Task: estimate the RPBE result for the (21-31) twin in hcp Ti (remark: the same calculation in r2SCAN missed its lab check; may depend on the cell's size; the boundary is a wide layer).
Answer: excess energy of the grain boundary per unit area 0.645 J/m^2

Task: estimate the RPBE result for the (11-25)[1-100] symmetric tilt grain boundary in hcp Zr (remark: the same calculation in r2SCAN missed its lab check; may depend on the cell's size; the boundary is a wide layer).
Answer: excess energy of the grain boundary per unit area 0.663 J/m^2